DFT results

[r2SCAN on HSE06 geometries] monoclinic hafnium dioxide (P2₁/c), point defect La(Hf), charge +1, spin 1, about C1 symmetry (remark: a lower, rearranged state exists): spin population summed over all Hf atoms = -0.06 electrons, spin population summed over all La atoms = 0.04 electrons, spin population summed over all O atoms = 2.02 electrons